Computed values

orthorhombic BeNiCo₂B₂ (Cmcm) / r2SCAN meta-GGA / density 7.29 g cm⁻³ / signed distance to the hull of all other phases (positive above) 167 meV atom⁻¹ / cohesive energy of the solid 5.23 eV atom⁻¹ / total density of states (TDOS) at EF 0.24 per eV per atom
tetragonal MoTiH₃ (P4/nmm) / r2SCAN meta-GGA / density 6.11 g cm⁻³ / signed distance to the hull of all other phases (positive above) 16 meV atom⁻¹ / cohesive energy of the solid 3.78 eV atom⁻¹ / total density of states (TDOS) at EF 0.37 per eV per atom
tetragonal Li₂B₄O₇ (I4₁cd) / GGA-PBEsol / density 2.37 g cm⁻³ [measured: density 2.44 g/cm³ (single crystal)]
monoclinic GaBrF (P2₁/c) / r2SCAN+rVV10 / density 3.89 g cm⁻³ / signed distance to the hull of all other phases (positive above) 49 meV atom⁻¹ / cohesive energy of the solid 3.48 eV atom⁻¹
tetragonal Al₃Ag₃Os₂ (P4/mmm) / r2SCAN meta-GGA / density 10.80 g cm⁻³ / cohesive energy of the solid 4.74 eV atom⁻¹ / total density of states (TDOS) at EF 0.374 per eV per atom
orthorhombic GeAsSe (Pnna) / r2SCAN meta-GGA / density 4.64 g cm⁻³ / signed distance to the hull of all other phases (positive above) -22 meV atom⁻¹ / cohesive energy of the solid 3.31 eV atom⁻¹ [measured: density 5.03 g/cm³ (X-ray density, X-ray diffraction)]
trigonal Li₂HF (P3̄m1) / r2SCAN meta-GGA / density 1.50 g cm⁻³ / cohesive energy of the solid 3.38 eV atom⁻¹
monoclinic ZnKSiP₂ (C2/m) / r2SCAN meta-GGA / density 2.97 g cm⁻³ / signed distance to the hull of all other phases (positive above) 28 meV atom⁻¹ / cohesive energy of the solid 3.22 eV atom⁻¹